With r2SCAN, we obtain for Ti3V (space group Cmcm, orthorhombic) a plasma frequency of 3.09 eV, a rms Fermi velocity of 2.55 ×10⁵ m/s, a resistivity times mean free path of 14.6 ×10⁻¹⁶ Ω m², a lowest plasma frequency of 2.72 eV, a highest plasma frequency of 3.63 eV and a resistivity times mean free path along best axis of 10.5 ×10⁻¹⁶ Ω m².